tetragonal CsFeF4 (P4/nmm)
functional: r2SCAN+U
hole mass (in the ab plane): 4.1 m_e

monoclinic BaSr7Mn3Ti5O24 (Cm)
functional: r2SCAN+U
field gradient Vzz (Ba): 0.45 ×10²¹ V/m²
field gradient's asymmetry (Ba): 0.87
quadrupole coupling size (Ba): 2.58 MHz
highest NQR line (Ba): 1.44 MHz

trigonal Cs3PmSb2O6 (P-3m1), Mössbauer hyperfine parameters of 121Sb
functional: r2SCAN
isomer shift against InSb (Sb): 0.54 mm/s
quadrupole coupling (Sb): 12.78 mm/s
field gradient Vzz (Sb): -29.1 ×10²¹ V/m²
field gradient's asymmetry (Sb): 0.00

WNi2Rh3 (Cmmm)
functional: r2SCAN
nearest neighbours (Ni–Rh): 2.58 Å
nearest neighbours (W–Rh): 2.63 Å

AgMnCrCl6 (P-31c)
functional: r2SCAN+U
volume: 22.6 Å³ per atom

cubic Ti3Pt (Pm-3n)
functional: r2SCAN
electrons per atom (filled shells, Ti 3d): 2.9
band centre from the Fermi level (filled shells, Ti 3d): -1.46 eV
electrons per atom (filled shells, Pt 5d): 8.8
band centre from the Fermi level (filled shells, Pt 5d): -4.16 eV

monoclinic BaRuGe2 (P2_1/m)
functional: r2SCAN
mean Bader basin volume (Ba): 25.2 Å³
mean Bader basin volume (Ru): 20.8 Å³
mean Bader basin volume (Ge): 22.1 Å³

orthorhombic BaAg4S3 (Cmcm)
functional: r2SCAN shifted to the HSE06 gap
calculated onset above band gap: 0.05 eV
onset of direct absorption at 10 per μm: 2.60 eV
direct absorption at 589 nm: 6.1 per μm
efficiency of an ideal solar cell 0.5 μm thick by direct absorption: 30.3 %

monoclinic CoBr2·2H2O (C2/m)
functional: r2SCAN+U+rVV10 shifted to the HSE06 gap
refractive index at 589 nm (along b): 1.74
refractive index at 589 nm (at 37° from a): 1.81
refractive index at 589 nm (at 45° from c): 1.85

Eu2O2Br (C2/m)
functional: r2SCAN
energy of formation: -3.01 eV per atom

CaEu2Al2Ge4 (C2/m)
functional: r2SCAN
mean Bader charge (Ca): 1.41 e
mean Bader charge (Eu): 1.23 e
mean Bader charge (Al): 1.53 e
mean Bader charge (Ge): -1.73 e

La2Ni4InGa (P-3m1)
functional: r2SCAN
electrons per atom (filled shells, La 5d): 2.2
band centre from the Fermi level (filled shells, La 5d): -2.44 eV
electrons per atom (filled shells, La 4f): 0.2
band centre from the Fermi level (filled shells, La 4f): -1.71 eV
electrons per atom (filled shells, Ni 3d): 8.9
band centre from the Fermi level (filled shells, Ni 3d): -1.82 eV

monoclinic Hf2Pd3Zn2 (C2/m)
functional: r2SCAN
interband ε2 (0.5 eV): 86
interband ε2 (0.75 eV): 55
interband ε2 (1 eV): 37
interband ε2 (1.25 eV): 28
interband ε2 (1.5 eV): 20
interband ε2 (2 eV): 15

rhombohedral Ba7Nb6O21 (R-3m)
functional: HSE06
calculated band gap: 0.00 eV

tetragonal TaW (P4/nmm)
functional: r2SCAN
electrons per atom (filled shells, Ta 5d): 4.0
band centre from the Fermi level (filled shells, Ta 5d): -1.98 eV
electrons per atom (filled shells, W 5d): 5.0
band centre from the Fermi level (filled shells, W 5d): -2.33 eV

tetragonal WNi12Sn3 (P4/mmm)
functional: r2SCAN
interband ε2 (0.5 eV): 53
interband ε2 (0.75 eV): 60
interband ε2 (1 eV): 64
interband ε2 (1.25 eV): 56
interband ε2 (1.5 eV): 44
interband ε2 (2 eV): 22

rhombohedral K4Sc3UTe8 (R-3m)
functional: r2SCAN+rVV10
mean Bader charge (K): 0.78 e
mean Bader charge (Sc): 1.72 e
mean Bader charge (U): 1.71 e
mean Bader charge (Te): -1.25 e

monoclinic C3H4N4O (P2_1/c)
functional: r2SCAN+rVV10
mean Bader charge (C): 1.24 e
mean Bader charge (H): 0.43 e
mean Bader charge (O): -1.26 e
mean Bader charge (N): -1.04 e

monoclinic InCrF4 (C2/c)
functional: r2SCAN+U
elastic constant (C46): -4.7 GPa

monoclinic Rb2NaNpSe4 (P2/m)
functional: r2SCAN+rVV10
distance to the next valence band of its spin: 0.04 eV

YIn3Te6 (P21/m)
functional: r2SCAN+rVV10
energy of formation: -0.66 eV per atom

BaNi2Sn (R-3m)
functional: r2SCAN
permittivity at 633 nm (ε1): 0.31
permittivity at 633 nm (ε2): 14

orthorhombic La2RuIrGe4 (Amm2)
functional: r2SCAN
electrons per atom (filled shells, Ir 5d): 8.1
band centre from the Fermi level (filled shells, Ir 5d): -2.90 eV
electrons per atom (filled shells, Ge 4s): 1.4
band centre from the Fermi level (filled shells, Ge 4s): -8.87 eV
electrons per atom (filled shells, Ge 4p): 2.7
band centre from the Fermi level (filled shells, Ge 4p): -3.11 eV

tetragonal Sc2MnCo5B2 (P4/mbm)
functional: r2SCAN
plasma frequency: 2.62 eV
rms Fermi velocity: 3.11 ×10⁵ m/s
resistivity times mean free path: 24.9 ×10⁻¹⁶ Ω m²
lowest plasma frequency: 1.54 eV
highest plasma frequency: 3.98 eV
resistivity times mean free path along best axis: 11.6 ×10⁻¹⁶ Ω m²

cubic Ba2Mg6PdZn (Fm-3m)
functional: r2SCAN
states at the Fermi level per eV per atom of its element (Ba 5d): 0.72
states at the Fermi level per eV per atom of its element (Pd 4d): 0.073
states at the Fermi level per eV per atom of its element (Zn 3d): 0.004

Sc5MgRh4 (P4/mmm)
functional: r2SCAN
volume: 17.9 Å³ per atom

rhombohedral MnTiF6·6H2O (R-3)
functional: HSE06
calculated band gap: 3.18 eV

monoclinic Na2YPuO4 (P2/m)
functional: r2SCAN
electron density of states mass: 10 m_e
effective density of conduction states at 300 K: 8.4e+20 per cm³
distance to the next conduction band of its spin: 0.15 eV
hole mass: 44 m_e
hole density of states mass: 16 m_e
effective density of valence states at 300 K: 1.6e+21 per cm³

triclinic C23H27BrO4 (P1)
functional: r2SCAN+rVV10
elastic constant (C24): 3.8 GPa
elastic constant (C25): 3.4 GPa
elastic constant (C26): 2.3 GPa
elastic constant (C34): 2.7 GPa
elastic constant (C35): -2.0 GPa
elastic constant (C36): -0.3 GPa

tetragonal LiCoAlF6 (P4_2nm)
functional: r2SCAN+U
mean spins with what they induce (Co): 3 μB

tetragonal LaCo2Sb2 (P4/nmm)
functional: r2SCAN
states at the Fermi level per eV per atom of its element (La 5d): 0.59
states at the Fermi level per eV per atom of its element (La 4f): 0.11
states at the Fermi level per eV per atom of its element (Co 3d): 0.79
states at the Fermi level per eV per atom of its element (Sb 5s): 0.023
states at the Fermi level per eV per atom of its element (Sb 5p): 0.25

tetragonal ZrRuPt2 (P4/mmm)
functional: r2SCAN
resistivity times mean free path along worst axis: 11.7 ×10⁻¹⁶ Ω m²